Relaxed structures from a DFT study of Cl on Te's site at the Zn core of the 30° Shockley partial in ZnTe (F-43m)

They can include metastable forms and reference structures, such as a clean host or a free molecule. Learned potentials proposed many of the starting structures, and made any amorphous part.

The defect in the dipole's cell (ClTe287Zn288, charge +1), relaxed in r2SCAN:
576
Lattice="23.1802 -21.2111 1.0321 21.8721 21.2111 -1.1864 0 0 17.2967" pbc="T T T"
Te 11.876 10.107 -0.564
Zn 14.381 10.983 -0.454
Zn 29.384 11.081 -0.523
Te 14.409 13.661 -0.452
Te 29.39 13.698 -0.49
Te 16.928 6.585 -0.388
Zn 26.921 7.534 -0.403
Te 19.409 10.126 -0.383
Te 26.906 10.164 -0.427
Zn 21.904 11.017 -0.376
Te 21.919 13.666 -0.357
Zn 16.922 14.532 -0.378
Zn 24.418 14.567 -0.386
Zn 24.516 3.982 -0.258
Te 24.453 6.621 -0.343
Zn 19.421 7.472 -0.348
Te 24.457 17.21 -0.316
Zn 19.501 18.085 -0.277
Te 22.052 3.08 -0.235
Zn 22.235 0.439 -0.064
Zn 29.672 0.501 -0.059
Te 19.774 -0.453 -0.045
Te 27.246 -0.456 -0.044
Zn 14.736 0.342 0.002
Te 24.943 -3.978 0.125
Zn 19.902 -3.094 0.11
Te 17.43 -3.982 0.171
Zn 27.433 -3.111 0.156
Te 30.061 -7.493 0.289
Te 32.59 -3.904 0.28
Te 15.01 -7.513 0.351
Zn 32.569 -6.612 0.376
Zn 12.474 -3.077 0.353
Zn 10.015 -6.623 0.588
Te 10.001 -4.022 0.641
Zn 35.126 -3.109 0.616
Te 40.155 -4.01 0.722
Zn 5.09 -3.088 0.808
Te 42.809 -0.461 0.889
Te 5.175 -0.442 0.927
Te 35.386 -0.365 0.86
Zn 40.354 0.432 0.951
Zn 2.732 0.457 1.023
Te 40.489 3.085 1.153
Zn 5.519 3.97 1.274
Te 35.673 6.811 1.42
Zn 8.109 7.458 1.485
Zn 33.177 0.719 1.563
Te 10.69 2.97 1.566
Te 33.09 3.287 1.64
Zn 30.637 7.605 1.634
Te 30.648 10.214 1.627
Zn 13.173 3.894 1.722
Te 13.152 6.569 1.675
Te 15.647 10.119 1.718
Zn 25.65 11.046 1.743
Zn 28.153 14.588 1.688
Zn 28.221 4.027 1.834
Te 20.7 6.607 1.824
Te 28.189 6.653 1.757
Zn 15.651 7.451 1.76
Zn 23.183 7.5 1.816
Te 23.163 10.143 1.785
Zn 18.148 10.999 1.773
Te 18.169 13.66 1.785
Te 25.659 13.682 1.766
Zn 20.676 14.545 1.808
Te 18.287 3.071 1.883
Te 25.784 3.087 1.915
Zn 20.765 3.959 1.909
Zn 35.417 4.337 1.872
Te 20.724 17.197 1.876
Zn 23.235 18.105 1.858
Zn 11.171 0.298 1.981
Te 23.51 -0.452 2.114
Te 30.977 -0.442 2.132
Zn 18.502 0.43 2.102
Zn 25.967 0.45 2.096
Te 16.055 -0.471 2.17
Te 26.149 -18.105 2.276
Zn 21.165 -17.209 2.288
Te 21.179 -3.976 2.28
Te 28.737 -3.972 2.344
Zn 16.17 -3.104 2.337
Zn 23.66 -3.097 2.27
Te 21.244 -14.568 2.382
Te 28.754 -14.58 2.403
Zn 23.764 -13.681 2.367
Te 23.776 -11.031 2.395
Zn 26.286 -10.16 2.417
Zn 18.795 -10.126 2.431
Te 18.756 -7.496 2.41
Te 26.272 -7.501 2.384
Zn 21.246 -6.617 2.364
Zn 28.777 -6.645 2.437
Zn 31.242 -3.13 2.394
Zn 16.345 -13.622 2.5
Te 31.301 -11.073 2.508
Te 16.295 -11.007 2.51
Zn 13.757 -6.639 2.529
Te 13.718 -4.027 2.482
Zn 33.808 -10.203 2.612
Te 33.821 -7.512 2.56
Zn 11.275 -10.134 2.679
Te 11.269 -7.522 2.722
Zn 36.334 -6.665 2.73
Te 36.38 -3.974 2.787
Zn 8.807 -3.099 2.846
Te 6.304 -3.997 2.945
Zn 38.924 -3.14 2.894
Te 8.859 -0.476 3.083
Te 39.083 -0.467 3.094
Zn 6.439 0.477 3.082
Zn 36.652 0.479 3.095
Zn 44.067 0.451 3.068
Te 1.469 -0.45 3.169
Te 6.775 3.106 3.44
Zn 39.379 4.059 3.356
Te 36.887 3.1 3.524
Zn 9.368 3.914 3.64
Zn 34.401 7.64 3.641
Te 9.353 6.585 3.671
Te 31.915 6.751 3.779
Zn 11.873 7.43 3.818
Te 11.88 10.117 3.763
Zn 29.386 11.083 3.807
Te 29.39 13.701 3.837
Te 14.51 3.048 3.94
Zn 31.831 4.156 3.853
Te 16.933 6.595 3.94
Zn 26.921 7.534 3.926
Te 19.41 10.13 3.94
Te 26.908 10.165 3.898
Zn 14.383 10.991 3.869
Zn 21.906 11.019 3.949
Te 14.408 13.667 3.866
Zn 16.923 14.527 3.949
Zn 24.419 14.568 3.938
Te 29.462 3.121 4.017
Zn 16.995 3.938 4.027
Te 24.453 6.621 3.982
Zn 19.425 7.477 3.979
Te 21.919 13.667 3.965
Te 24.457 17.21 4.003
Zn 19.502 18.084 4.049
Te 22.052 3.081 4.088
Zn 24.515 3.982 4.068
Te 12.356 -0.498 4.31
Te 19.782 -0.453 4.277
Te 27.243 -0.455 4.278
Zn 14.79 0.422 4.321
Zn 22.24 0.441 4.26
Zn 29.669 0.502 4.272
Te 22.382 -18.109 4.439
Zn 24.918 -17.215 4.439
Te 24.942 -3.976 4.448
Zn 19.91 -3.093 4.435
Te 24.995 -14.565 4.526
Te 22.506 -7.497 4.53
Zn 25.003 -6.628 4.535
Te 17.441 -3.986 4.499
Zn 27.432 -3.109 4.48
Te 17.533 -14.538 4.639
Zn 20.046 -13.655 4.559
Zn 27.521 -13.7 4.567
Te 20.032 -11.02 4.587
Te 27.538 -11.037 4.585
Zn 22.535 -10.142 4.557
Te 30.056 -7.509 4.615
Zn 17.499 -6.616 4.577
Te 32.576 -3.926 4.605
Zn 12.457 -3.104 4.635
Zn 30.057 -10.191 4.664
Zn 15.043 -10.13 4.692
Te 15.017 -7.514 4.681
Zn 32.561 -6.627 4.7
Te 12.534 -10.973 4.839
Zn 10.02 -6.64 4.91
Te 10.004 -4.031 4.979
Zn 35.11 -3.15 4.96
Te 40.159 -4.02 5.05
Zn 5.091 -3.091 5.126
Te 42.813 -0.465 5.217
Te 5.182 -0.444 5.234
Te 35.345 -0.45 5.235
Zn 40.362 0.449 5.273
Zn 2.738 0.458 5.338
Zn 10.045 0.298 5.406
Te 40.554 3.096 5.486
Zn 5.532 3.964 5.612
Zn 35.683 4.112 5.71
Te 35.677 6.718 5.743
Te 10.586 2.961 5.808
Zn 8.117 7.438 5.843
Zn 33.16 0.734 5.867
Te 33.179 3.293 5.95
Te 13.126 6.516 6
Zn 30.642 7.605 5.962
Te 15.637 10.102 6.04
Te 30.648 10.217 5.957
Zn 28.145 14.581 6.017
Zn 13.136 3.811 6.056
Te 20.703 6.608 6.149
Te 28.19 6.656 6.085
Zn 15.624 7.427 6.084
Zn 23.186 7.499 6.143
Te 23.163 10.141 6.109
Zn 18.14 10.987 6.098
Zn 25.65 11.041 6.07
Te 18.168 13.649 6.11
Te 25.653 13.675 6.09
Zn 20.675 14.541 6.132
Te 18.297 3.072 6.213
Te 25.776 3.087 6.246
Zn 20.773 3.961 6.238
Zn 28.209 4.029 6.177
Te 20.729 17.194 6.199
Zn 23.241 18.102 6.181
Te 23.509 -0.452 6.441
Zn 18.508 0.43 6.419
Zn 25.967 0.449 6.421
Te 16.06 -0.463 6.487
Te 30.971 -0.444 6.455
Te 26.155 -18.105 6.592
Zn 21.195 -17.204 6.623
Te 21.18 -3.975 6.608
Zn 16.159 -3.1 6.649
Zn 23.66 -3.097 6.596
Te 21.257 -14.562 6.709
Te 28.758 -14.585 6.734
Zn 23.769 -13.676 6.693
Te 23.779 -11.027 6.719
Zn 26.286 -10.157 6.74
Te 18.757 -7.496 6.738
Te 26.272 -7.5 6.707
Zn 21.246 -6.616 6.69
Te 28.733 -3.973 6.667
Zn 31.238 -3.129 6.716
Zn 16.307 -13.626 6.817
Te 31.302 -11.087 6.844
Te 16.294 -11.009 6.84
Zn 18.792 -10.128 6.758
Zn 13.755 -6.619 6.846
Zn 28.776 -6.644 6.758
Te 13.704 -4.008 6.799
Zn 33.805 -10.204 6.939
Te 33.819 -7.517 6.885
Zn 11.27 -10.114 7.027
Te 11.267 -7.506 7.059
Zn 36.337 -6.682 7.058
Te 36.388 -4.002 7.119
Zn 8.768 -3.065 7.152
Zn 38.926 -3.139 7.216
Te 6.286 -4.009 7.27
Te 39.083 -0.469 7.408
Zn 6.477 0.389 7.403
Zn 44.082 0.449 7.388
Zn 36.659 0.502 7.422
Te 1.485 -0.452 7.491
Te 8.87 -0.512 7.543
Zn 39.361 4.025 7.663
Te 6.759 3.053 7.775
Te 36.858 3.12 7.81
Zn 34.422 7.594 7.933
Zn 9.353 3.78 7.984
Te 9.361 6.503 8.013
Zn 31.88 4.139 8.137
Te 31.925 6.738 8.099
Zn 11.861 7.416 8.136
Te 11.875 10.104 8.084
Zn 29.387 11.079 8.137
Te 26.908 10.164 8.226
Zn 14.381 10.978 8.192
Te 14.409 13.653 8.193
Te 29.391 13.697 8.163
Te 14.493 3.009 8.268
Te 29.492 3.124 8.334
Zn 16.968 3.926 8.341
Te 16.927 6.586 8.26
Te 24.455 6.621 8.31
Zn 19.42 7.472 8.3
Zn 26.925 7.533 8.254
Te 19.407 10.126 8.265
Zn 21.903 11.017 8.272
Te 21.918 13.665 8.29
Zn 16.923 14.521 8.271
Zn 24.418 14.566 8.262
Te 24.457 17.208 8.331
Te 22.055 3.081 8.418
Zn 24.519 3.982 8.403
Zn 19.504 18.083 8.37
Te 12.339 -0.551 8.505
Te 19.774 -0.451 8.603
Te 27.244 -0.456 8.603
Zn 22.236 0.44 8.585
Zn 29.669 0.505 8.589
Zn 14.736 0.342 8.651
Te 22.409 -18.112 8.769
Zn 24.933 -17.215 8.762
Te 24.999 -14.564 8.85
Te 17.431 -3.979 8.819
Te 24.943 -3.977 8.774
Zn 19.903 -3.092 8.759
Zn 27.432 -3.109 8.804
Te 17.528 -14.556 8.947
Zn 20.033 -13.663 8.879
Zn 27.519 -13.694 8.889
Te 20.032 -11.025 8.911
Te 27.538 -11.032 8.908
Zn 22.533 -10.144 8.881
Te 22.507 -7.499 8.855
Te 30.055 -7.5 8.938
Zn 17.493 -6.611 8.901
Zn 25.003 -6.629 8.86
Te 32.577 -3.925 8.927
Zn 30.054 -10.177 8.984
Zn 15.037 -10.126 9.012
Te 15.011 -7.507 9.001
Zn 32.562 -6.625 9.023
Zn 12.474 -3.077 9.003
Te 12.541 -11.005 9.156
Zn 10.016 -6.624 9.25
Te 10.002 -4.022 9.294
Zn 35.114 -3.158 9.278
Te 40.163 -4.026 9.37
Zn 5.09 -3.089 9.456
Te 42.817 -0.466 9.535
Te 35.346 -0.458 9.55
Te 5.178 -0.443 9.575
Zn 40.365 0.446 9.58
Zn 2.736 0.456 9.67
Te 40.565 3.092 9.798
Zn 5.522 3.969 9.922
Zn 35.683 4.107 9.985
Te 35.683 6.71 10.066
Zn 8.109 7.456 10.133
Zn 33.165 0.728 10.192
Te 10.688 2.97 10.214
Te 33.188 3.286 10.273
Te 13.151 6.568 10.324
Zn 30.658 7.589 10.282
Te 30.655 10.203 10.282
Zn 28.151 14.589 10.337
Zn 13.171 3.893 10.371
Te 28.2 6.651 10.411
Zn 15.65 7.45 10.408
Te 15.646 10.117 10.367
Te 23.161 10.144 10.433
Zn 18.147 10.997 10.423
Zn 25.648 11.047 10.392
Te 18.17 13.657 10.437
Te 25.657 13.683 10.415
Te 18.286 3.071 10.532
Zn 28.242 4.024 10.499
Te 20.698 6.607 10.473
Zn 23.181 7.501 10.465
Zn 20.677 14.542 10.456
Te 20.727 17.194 10.523
Zn 23.238 18.103 10.506
Zn 11.171 0.299 10.63
Te 25.799 3.089 10.572
Zn 20.763 3.959 10.559
Zn 25.968 0.451 10.743
Te 16.055 -0.472 10.819
Te 23.511 -0.451 10.763
Te 30.971 -0.445 10.776
Zn 18.501 0.43 10.751
Te 26.155 -18.105 10.922
Zn 21.203 -17.205 10.941
Te 21.179 -3.975 10.929
Zn 23.66 -3.096 10.919
Te 21.258 -14.563 11.029
Zn 23.77 -13.677 11.016
Te 23.78 -11.028 11.043
Te 26.272 -7.5 11.032
Zn 21.245 -6.617 11.012
Te 28.734 -3.974 10.992
Zn 16.169 -3.104 10.987
Zn 31.238 -3.127 11.037
Te 28.755 -14.58 11.052
Zn 16.311 -13.632 11.116
Zn 26.288 -10.158 11.066
Zn 18.789 -10.129 11.077
Te 18.756 -7.497 11.058
Zn 28.776 -6.645 11.086
Te 13.718 -4.028 11.132
Te 31.301 -11.076 11.157
Te 16.293 -11.013 11.158
Te 33.82 -7.518 11.208
Zn 13.756 -6.64 11.18
Zn 33.808 -10.207 11.261
Zn 11.285 -10.15 11.347
Te 11.272 -7.534 11.38
Zn 36.339 -6.687 11.382
Te 36.392 -4.006 11.441
Zn 38.932 -3.151 11.536
Zn 8.806 -3.098 11.497
Te 6.303 -3.996 11.594
Te 8.859 -0.476 11.733
Te 39.092 -0.481 11.722
Zn 44.076 0.449 11.707
Zn 6.438 0.478 11.732
Zn 36.669 0.484 11.71
Te 1.477 -0.452 11.817
Zn 39.37 4.036 11.951
Te 6.775 3.107 12.09
Te 36.88 3.1 12.09
Zn 9.368 3.914 12.289
Te 9.353 6.585 12.321
Zn 34.445 7.552 12.27
Te 31.938 6.724 12.43
Te 11.88 10.117 12.413
Zn 31.926 4.124 12.477
Zn 11.873 7.43 12.467
Te 26.907 10.165 12.546
Zn 14.385 10.985 12.521
Zn 29.386 11.081 12.45
Te 14.412 13.66 12.522
Te 29.39 13.699 12.484
Te 14.508 3.047 12.589
Te 16.931 6.594 12.589
Te 24.453 6.621 12.629
Zn 19.424 7.477 12.627
Zn 26.922 7.534 12.569
Te 19.408 10.13 12.59
Zn 21.904 11.02 12.597
Te 21.918 13.667 12.615
Zn 16.925 14.527 12.601
Zn 24.417 14.569 12.586
Te 22.053 3.08 12.736
Te 29.523 3.125 12.668
Zn 16.993 3.938 12.675
Zn 24.516 3.982 12.715
Te 24.456 17.21 12.653
Zn 19.508 18.079 12.696
Te 19.782 -0.455 12.925
Te 27.243 -0.453 12.927
Zn 22.241 0.44 12.909
Zn 29.668 0.504 12.907
Te 12.355 -0.499 12.959
Zn 14.789 0.421 12.97
Te 22.411 -18.112 13.093
Zn 24.937 -17.214 13.092
Te 17.44 -3.99 13.148
Te 24.942 -3.975 13.097
Zn 19.909 -3.095 13.084
Zn 27.432 -3.107 13.127
Te 25 -14.563 13.176
Zn 20.038 -13.661 13.197
Zn 27.524 -13.698 13.216
Te 20.031 -11.024 13.232
Te 27.54 -11.036 13.234
Zn 22.533 -10.143 13.204
Te 22.506 -7.498 13.179
Zn 17.496 -6.621 13.224
Zn 25.002 -6.628 13.183
Te 32.578 -3.923 13.25
Te 17.531 -14.552 13.259
Zn 30.059 -10.189 13.313
Zn 15.038 -10.14 13.332
Te 15.015 -7.523 13.33
Te 30.058 -7.508 13.263
Zn 32.563 -6.626 13.345
Zn 12.456 -3.105 13.284
Te 12.551 -11.039 13.489
Zn 10.02 -6.641 13.558
Te 10.003 -4.032 13.629
Zn 35.118 -3.169 13.598
Te 40.162 -4.017 13.702
Zn 5.09 -3.09 13.774
Te 35.339 -0.447 13.849
Te 42.823 -0.469 13.861
Te 5.182 -0.443 13.884
Zn 40.37 0.424 13.891
Zn 2.738 0.458 13.988
Zn 10.045 0.3 14.056
Te 40.564 3.078 14.087
Zn 5.535 3.966 14.264
Zn 35.737 4.03 14.268
Te 35.711 6.638 14.418
Zn 33.153 0.71 14.53
Te 10.586 2.962 14.457
Zn 8.119 7.44 14.493
Te 33.242 3.266 14.639
Te 13.127 6.517 14.649
Zn 30.641 7.602 14.584
Te 30.651 10.213 14.598
Zn 13.135 3.811 14.704
Te 28.191 6.653 14.728
Zn 15.625 7.427 14.735
Te 15.638 10.102 14.693
Zn 18.14 10.988 14.748
Zn 25.647 11.042 14.715
Te 25.652 13.676 14.738
Zn 28.143 14.582 14.662
Zn 28.223 4.026 14.803
Te 20.702 6.607 14.797
Zn 23.184 7.499 14.788
Te 23.161 10.142 14.757
Te 18.169 13.651 14.762
Zn 20.676 14.541 14.783
Zn 23.241 18.104 14.831
Te 18.295 3.071 14.86
Te 25.787 3.087 14.888
Zn 20.77 3.96 14.883
Te 20.728 17.195 14.851
Te 16.06 -0.465 15.135
Te 23.51 -0.452 15.09
Te 30.96 -0.452 15.099
Zn 18.507 0.428 15.067
Zn 25.969 0.449 15.069
Zn 23.66 -3.098 15.244
Te 26.16 -18.105 15.251
Zn 21.212 -17.203 15.261
Zn 23.768 -13.676 15.34
Zn 21.244 -6.619 15.337
Te 21.179 -3.977 15.256
Te 28.735 -3.974 15.315
Zn 16.158 -3.102 15.296
Te 21.252 -14.563 15.353
Te 28.759 -14.583 15.384
Zn 16.313 -13.632 15.421
Te 23.777 -11.028 15.366
Zn 26.286 -10.158 15.388
Zn 18.791 -10.134 15.4
Te 18.755 -7.502 15.386
Te 26.272 -7.5 15.355
Zn 28.776 -6.644 15.406
Te 13.704 -4.012 15.447
Zn 31.24 -3.134 15.365
Te 31.304 -11.084 15.493
Te 16.292 -11.019 15.483
Te 33.82 -7.51 15.534
Zn 13.754 -6.624 15.491
Zn 33.806 -10.201 15.588
Zn 11.278 -10.131 15.65
Te 11.269 -7.52 15.7
Zn 36.338 -6.682 15.709
Te 36.39 -3.993 15.767
Zn 8.767 -3.062 15.799
Te 6.285 -4.008 15.918
Zn 38.92 -3.13 15.86
Te 39.091 -0.441 16.049
Zn 36.678 0.498 15.965
Zn 44.077 0.45 16.037
Te 1.481 -0.45 16.14
Zn 6.476 0.39 16.053
Cl 36.932 2.949 16.103
Te 8.869 -0.51 16.192
Zn 39.533 4.067 16.253
Te 6.761 3.053 16.427
Zn 34.396 7.589 16.536
Zn 9.354 3.782 16.634
Te 9.362 6.505 16.662
Te 31.909 6.75 16.742
Zn 31.864 4.163 16.75
Zn 11.862 7.418 16.785
Te 14.494 3.008 16.916
Te 29.491 3.122 16.974
Zn 16.968 3.925 16.99
Te 12.339 -0.551 17.152
Te 22.395 -18.111 17.423
Zn 24.927 -17.214 17.415
Te 24.996 -14.563 17.498
Zn 20.033 -13.669 17.525
Zn 27.519 -13.692 17.537
Zn 22.53 -10.149 17.529
Te 22.505 -7.503 17.503
Zn 17.492 -6.613 17.548
Zn 25.002 -6.631 17.508
Te 17.498 -14.554 17.588
Te 20.025 -11.032 17.558
Te 27.539 -11.03 17.556
Zn 30.056 -10.171 17.632
Zn 15.039 -10.132 17.653
Te 12.542 -11.012 17.792
